Within DFT (PBEsol), tetragonal CuInSn (I4mm) is found to have a formation energy of 0.1 eV per atom. Within revPBE, VPd3 (Pm-3m) is found to have a formation energy of -0.2 eV per atom. tetragonal ordered CaTe0.5Se0.5 (P4mm) (P4mm atomic arrangement with 50% mixed pairs) was studied in MACE-MPA-0 (machine-learned potential), where its formation energy equals -1.8 eV per atom. Within r2SCAN meta-GGA, cubic MgPtAgGa (F-43m) (remark: doubtful: it includes the strain energy of another functional's geometry) is found to have a formation energy of -0.4 eV per atom.